Calculated properties

Crystal  Symmetry  System  Theory  Result
tetragonal Zr4PdCd intermetallic  P4/mmm, No. 123  face: (0 0 1)  r2SCAN meta-GGA  surface energy of the lowest termination of (001) 1.02 J/m²; work function of the lowest termination of (001) 3.50 eV
α-MnB2O4  -  -  r²SCAN+U  largest atomic moment 4.22 μB; magnetisation 0.00 T; lead of parallel spins over the best other order -8 meV per magnetic atom
NbPt3  P21/m  -  r2SCAN meta-GGA  density 17.99 g/cm³; energy above competing phases -77 meV/atom; cohesive energy 6.59 eV/atom; states at Fermi level 0.40 per eV per atom
Zr3TiO8  I-42m  Pb on Ti's site  the study of a defect (r²SCAN, along one configuration coordinate)  width of the defect's emission band at half its height, at 300 K 0.62 eV; defect's Huang-Rhys factor 17.2